DFT results

1. alpha-Al2O3 [#167], C–vacancy defect pair (C_Al–V_Al), charge -1, spin 1/2, about C1 symmetry, nucleus: O with 3 Al at 1.77 to 1.86 Å, 3.14 Å from the atom with the most spin: r2SCAN on HSE06 geometries (remark: in a test radical the isotropic part was over 25% off the all-electron value) isotropic ¹⁷O hyperfine coupling a -8.00 MHz, axial ¹⁷O hyperfine coupling b (A∥ = a + 2b) -8.09 MHz
2. InGaZnO4 [#10], N–vacancy defect pair (N_O–V_Zn), Ga and Zn ordered in rows, charge -2, spin 1/2, on the O site with 2 Ga and 2 Zn at a mean 2.03 Å, about Cs symmetry, nucleus: O with 1 Ga at 2.06 Å and 3 In at 2.18 to 2.20 Å, 2.79 Å from the atom with the most spin, mean of 2 alike: r2SCAN on HSE06 geometries (remark: in a test radical the isotropic part was over 25% off the all-electron value) isotropic ¹⁷O hyperfine coupling a -9.13 MHz, axial ¹⁷O hyperfine coupling b (A∥ = a + 2b) -4.40 MHz
3. monoclinic HfO2, N–N defect pair (N_i–N_i), charge +1, spin 1/2, about C1 symmetry, nucleus: O with 3 Hf at 2.04 to 2.12 Å, 2.53 Å from the atom with the most spin: HSE (remark: this charge is never the stable one) isotropic ¹⁷O hyperfine coupling a -10.2 MHz, axial ¹⁷O hyperfine coupling b (A∥ = a + 2b) -4.29 MHz, net spin on the atom (in its Voronoi cell) 0.025 electrons, net s spin on the atom (in its PAW sphere) 0.001 electrons, net p spin on the atom (in its PAW sphere) 0.020 electrons
4. α-quartz SiO2, Al–Cu defect pair (Al_Si–Cu_i), charge -1, spin 1/2, about C2 symmetry, nucleus: O with 1 Si at 1.60 Å, 1 Al at 1.75 Å and 1 Cu at 2.07 Å, 2.07 Å from the atom with the most spin, mean of 2 alike: HSE (remark: this charge is never the stable one) isotropic ¹⁷O hyperfine coupling a -17.4 MHz, axial ¹⁷O hyperfine coupling b (A∥ = a + 2b) -2.10 MHz, quadrupole coupling eQVzz/h of ¹⁷O -3.65 MHz, field-gradient asymmetry η 0.85, net spin on the atom (in its Voronoi cell) 0.016 electrons, net s spin on the atom (in its PAW sphere) 0.002 electrons